Computed values

compound, symmetry, system, theory, result
MoReOs, Ama2, -, r2SCAN, bulk modulus B_0 350 GPa
MgAgSb, C2/m, -, "PET-MAD, harmonic (on a structure that the potential relaxed and DFT didn't)", "lowest Γ-point optical phonon frequency from a machine-learned potential (negative if imaginary) 19 cm-1; highest Γ-point phonon frequency without LO-TO splitting (machine-learning potential) 233 cm-1; MLIP-predicted frequency of the softest cell-doubling mode (negative for an unstable mode) 10 cm-1; largest imaginary phonon frequency from a machine-learning potential (given as negative, 0 if none) 0 cm-1; MLIP maximum phonon frequency 233 cm-1; average phonon frequency from a machine-learning interatomic potential 117 cm-1"
LiNiFeO3, Imm2, transition: Néel, r²SCAN+U fit to orders, θ_CW (fit to energies of magnetic configurations) -381 K
LiSO3F, C2/m, -, rev-vdW-DF2, "energy of exfoliation 11.1 meV Å⁻²; monolayer ionization potential 8.32 eV; net sheet magnetisation of a free-standing layer 0 μB per nm²; theoretical ΔE (lowest direct gap − fundamental gap, free-standing 1L) 0.00 eV; theoretical bandgap difference ΔE_g (isolated layer minus bulk crystal) 0.18 eV"
wolframite InTaO4, P2/c, -, G0W0 from r²SCAN, "min. E_g^dir (G0W0, r2SCAN start) 5.91 eV; r2SCAN-based G0W0 direct–fundamental gap difference 0.21 eV"
V2O4·H2O, Fmm2, bands: r2scan, r2SCAN, W (frontier d band) 1.59 eV; largest hopping integral in the frontier d bands 0.164 eV; electronic dimensionality from the connectivity of the dominant hopping integrals 2; frontier d-level spread 0.00 eV
FeBe3, Pmmn, -, PBEsol, ρ 4.28 g/cm3; N(E_F) 0.10 per eV per atom
Ir2MnAl, P4/mmm, -, r2SCAN, energy lowering from the most stable collinear to a non-collinear spin structure 6.5 meV per magnetic atom; stabilisation energy of non-collinear magnetic order at fixed crystal structure 6.6 meV per magnetic atom; stabilisation energy of non-coplanar magnetic order with respect to the lowest-energy planar or collinear order 0.0 meV per magnetic atom; energy gain of the lowest magnetic state found (collinear or noncollinear) over the trial's own order 6.5 meV per magnetic atom; angle between the nearest non-collinear spins 72 degrees; net moment per magnetic atom from an unconstrained noncollinear calculation 0.00 Bohr magnetons
Sr2MnAlO5, Ima2, -, HSE06, maximum atomic magnetic moment μ_max 3.26 Bohr magnetons; spontaneous magnetization 0.00 T; E(lowest non-FM order) − E(FM) -56 meV per magnetic atom
Cs4BaMnTe4, I-4, -, PBE, maximum atomic magnetic moment μ_max 4.26 Bohr magnetons; spontaneous magnetization 0.00 T; E(lowest non-FM order) − E(FM) -1 meV per magnetic atom
IrAsSe, P2_13, -, r2SCAN, ΔE_f -0.61 eV per atom
Co2PtZn2, I4/mmm, -, r2SCAN, magnetic moment per atom 0.70 μB per atom